Simulation summary

DFT-PBEsol run on Ba4PtP [P2/m, No. 10], biaxially strained by +0.5% in the (010) plane finished: minimum optical phonon frequency ω_min at the Γ point (imaginary modes negative) = 44.67 cm⁻¹
DFT-PBEsol run on VPd2Au [P4/mmm, No. 123], +1.5% uniaxial deformation along [100] finished: minimum optical phonon frequency ω_min at the Γ point (imaginary modes negative) = 78.66 cm⁻¹
DFT-PBEsol run on ScAlGa [Cmcm, No. 63] finished: formation enthalpy = -0.53 eV atom⁻¹
rVV10 run on Sn3Ge3Se2Te4 [Cm, No. 8], at 6 GPa finished: minimum optical phonon frequency ω_min at the Γ point (imaginary modes negative) = 46.66 cm⁻¹
DFT-r2SCAN run on Y2ZnGa [P4/mmm, No. 123] finished: mean atomic volume = 22.7 Å3/atom
MACE-MPA-0 (machine-learned potential) run on NaBa2TaO5 [Immm, No. 71] (remark: without LO-TO splitting) finished: highest optical phonon frequency at Γ = 654 cm⁻¹
PBEsol+DMFT run on VZn3Ga3 [R-3m, No. 166] finished: max. long-lived d moment (PM state) = 0.164 μ_B, largest unscreened (instantaneous) d-shell local moment = 1.961 μ_B, mass enhancement factor = 1.146
DFT-HSE06 run on V4WRu [Cmmm, No. 65], biaxially strained by -2% in the (001) plane finished: calculated bandgap = 0.00 eV
DFT-r2SCAN run on Pd3WSe5 [R3, No. 146] finished: formation enthalpy = -0.04 eV atom⁻¹
AM05 run on BaSiCl6 [Fm-3m, No. 225] finished: calculated bandgap = 2.68 eV
EV93 run on Cu2InGaO4 [C2/m, No. 12] (remark: doubtful) finished: relative permittivity εr (electronic contribution, averaged over directions) = 5.291, orientationally averaged refractive index in the long-wavelength limit = 2.300
DFT-PBEsol run on Y3Ru2In [P4/mmm, No. 123], biaxially strained by -2% in the (110) plane finished: density of states N(E) averaged over approximately EF ± 0.2 eV = 0.529 states/eV per atom, total energy per atom referenced to zero strain = 7.727 meV/atom, average in-plane normal stress (+ tensile, − compressive) = -3.097 GPa
DFT-r2SCAN run on GaTaSe4 [P2/c] finished: minimum optical phonon frequency ω_min at the Γ point (imaginary modes negative) = -58.99 cm⁻¹
DFT-r2SCAN run on In2Ga2PSbAs2 [Pm, No. 6], fixed In2Al2PSbAs2 cell finished: minimum optical phonon frequency ω_min at the Γ point (imaginary modes negative) = 54.30 cm⁻¹
DFT-r2SCAN run on Cd5HgSSe5 [R3, No. 146] finished: mean atomic volume = 28.4 Å3/atom
MACE-MPA-0 (machine-learned potential) run on ordered In0.5Ga0.5Te [I4/mcm, No. 140] (remark: without LO-TO splitting) finished: highest optical phonon frequency at Γ = 209 cm⁻¹